Computed values

Calculations on the (110) MoV<sub>2</sub>Ti surface (F-43m) (8.6 Å thick layer) with HSEsol+SOC yield a work function Φ of 4.78 eV.
With DFT (PBEsol), we obtain for the (100) Pd<sub>3</sub>Pt surface (I4/mmm) (5.8 Å thick layer) a work function Φ of 5.33 eV.
Calculations on the (110) surface of Sc2RuIr (Fm-3m) (4.5 Å film) with r²SCAN+SOC yield a work function Φ of 4.15 eV.
Calculations on the (10-10) Pt<sub>2</sub>Ir surface (P-3m1) (12.0 Å thick layer) with DFT-LDA yield a work function Φ of 5.79 eV.